Formula	Space group	Case	Method	Remark	Result	experimental value
monoclinic HgO	C2/c	-	HSE06+D3(BJ)	-	calculated E_gap 2.29 eV	HgO (montroydite, Pnma): band gap = 1.9 eV
monoclinic MgZnCdS₂Se	Cc	-	DFT (PBEsol)	-	electron effective mass 0.17 m0	-
GaAlNAs	P2221	(110) surface, 3.6 Å film	DFT (PBEsol)	-	γ_surf 0.27 J/m²	-
Pr2Ag2O5	C2/m	-	DFT (PBEsol)	-	calculated E_gap 0.00 eV	-
ThCr2Si2-type BaRu₂As₂	I4/mmm	-	WC	-	mean density of states in a window of roughly ±0.2 eV centred on E_F 0.366 states/eV per atom	-
SbS2	C2/m	-	HSE06+D3	-	calculated largest spacing between adjacent energy levels near the Fermi level 1.808 eV; calculated E_LUMO − E_HOMO 1.808 eV	-
Cr6GaAs	Pm-3	Hg substituting for Ga, 1 in 4	TM	-	mean density of states in a window of roughly ±0.4 eV centred on E_F 0.799 states/eV per atom	-
MgPt4PdSb	P4/mmm	neutral Pd-on-Sb antisite, 28-atom cell, from the pure elements	DFT (r2SCAN)	doubtful	E_form 2.53 eV	-
Th3P4-type Np₃As₄	-	Ti_Np center, dopant: Ti, 16.7%	r2SCAN+SOC	-	mean density of states in a window of roughly ±0.4 eV centred on E_F 0.714 states/eV per atom; total spin moment per cell 14.88 Bohr magnetons; largest local magnetic moment (spin contribution) 3.198 Bohr magnetons; largest single-atom μ_orb (magnitude) 1.893 Bohr magnetons	-
InSe	-	(001) thin film, approximately 9 Å thick, with Ga on the outermost In sites	rMS-RPBEl	-	mean density of states in a window of roughly ±0.2 eV centred on E_F 0.388 states/eV per atom	-
cubic SrIn₅	F4̄3m	Sr_In× center (6-fold site), supercell size: 24 atoms	DFT (r2SCAN)	-	mean density of states in a window of roughly ±0.4 eV centred on E_F 0.464 states/eV per atom	-
rhombohedral Sr₂AsI	R3̄m	(112̄0) surface, 4.6 Å thick film	EV93	-	E_vac − E_CBM 2.06 eV	-
orthorhombic Pb₃O₄	Pbam	(100) surface, 13.6 Å thick film	HISS	-	calculated minimum direct band gap 3.063 eV	-
Ti3MoCo2	P4/mmm	-	EAM (force field)	-	arithmetic mean of the Voigt and Reuss shear moduli 51.56 GPa; E_Hill 137.5 GPa; elastic tensor component C11 173.8 GPa; elastic tensor component C12 119.3 GPa; elastic tensor component C13 122.9 GPa; elastic tensor component C33 161.6 GPa	-
orthorhombic CrRu₂	Pnma	-	vdW-DF2	doubtful: it includes the strain energy of another functional's geometry	E_form 0.20 eV/atom	-
tetragonal Ag₄Br₃I	I4̄2m	V_Br× center (site 2 of 2), supercell size: 32 atoms	mTASK	-	largest local magnetic moment (spin contribution) 0.064 Bohr magnetons	-